Simulation summary

Formula	Case	Functional	Remark	ΔE_seg for the lowest-energy segregation site, bulk WSi2 substitutional reference (negative = attractive) [eV]
Mo on the Si site at the (112)[1-10] symmetric tilt grain boundary in C11b WSi2	A = 0.82 nm² per solute	DFT (r2SCAN)	not checked against measurements; the solute relaxes over 1 Å off that site	-2.82